Calculated properties

Crystal & Case & Method & Remark & Oxygen-17 quadrupolar coupling C_Q [MHz] \\
\hline
non-crystalline InGaZnO$_4$ & O atom (bonded to 4 In; 2.58 Å from the defect) at interstitial H (charge +1; as a hydroxyl; nearest metals In at 2.4 Å, In at 2.7 Å, Zn at 2.8 Å, Ga at 2.8 Å and In at 2.9 Å) & HSE06 on r2SCAN geometries & such values missed their lab check; a learned potential made the glass & -2.19 \\